Simulation summary

| formula | symmetry | case | theory | theoretical gap between the highest occupied and lowest unoccupied levels [eV] |
|---|---|---|---|---|
| MgCd2Se3 | C2/m, monoclinic | Tl dopant on a Cd site (site 1 of 3), on 1 of 12 sublattice sites | rSCAN | 0.000 |